First-principles data

Compound, System, Theory, Volume per cation site [Å3]
cubic zinc-blende GaN with 16.7% of the cations substituted by Be and 16.7% by Ti, "fully relaxed Ga₃₂Be₈Ti₈N₄₈ supercell, one special quasi-random structure", r2SCAN+rVV10, 21.67